free-standing (101) slab of polar orthorhombic (Pca21) HfO₂ with 8 cation layers, polar axis ∥ c, 1 O_ads (peroxide)/36 Å² on each face; HSE06 on r2SCAN+rVV10 geometries (remark: not checked against measurements; it may have no barrier to the lower form; only metastable); vacuum level at the polarization's positive face minus that at its negative face -2.29 eV; change in ionisation energy from the bare film (from the bulk band edge, mean of both faces) 1.26 eV
a free-standing (111) film of 5 cation layers cut from polar orthorhombic (Pca21) Hf0.5Zr0.5O2, polar axis c, Hf and Zr in alternate planes, 1×2 cell, with 3 × (OH⁻ added on the positive face and H⁺ added on the negative face) per 91 Å² cell; LDA on r2SCAN+rVV10 geometries (remark: not checked against measurements; sensitive to the arrangement of H); vacuum level at the polarization's positive face minus that at its negative face 0.72 eV